First-principles data

Compound  Symmetry  Case  Theory  Total magnetic moment per atom [μB/atom]  measured
AlCr2NbSe6  R3  (0001) in-plane biaxial strain of +1.5%, no out-of-plane cell relaxation  DFT (PBEsol)  0.40  -
mercury thiochromite  Fd-3m  -  DFT-LDA  0.85  saturation moment per atom = 0.757 μB (spinel, 4 K)
Ca3VCAs2  P-6m2  -  DFT (PBEsol)  0.33  -
Ba2MnFeO6  P4/mmm  +2% biaxial strain in the (001) plane  DFT (PBEsol)  0.67  -